Calculated properties

DFT-r2SCAN gives the recoil ejection of N from the surface of O-modified TiN(100) (8.4 O nm⁻² added to the bare surface) (N atom 2.26 Å below the topmost atom, with 3 N-Ti bonds to the surface, recoil along the outward surface normal, 0.71 nm² cell, 0 K) a mean length of its N–Ti bonds with the surface prior to the kick of 1.92 Å, a q(N) of the kicked atom (Bader partitioning, before recoil) of -1.33 e and an average Bader charge on the bonded Ti neighbours prior to recoil of 1.92 e.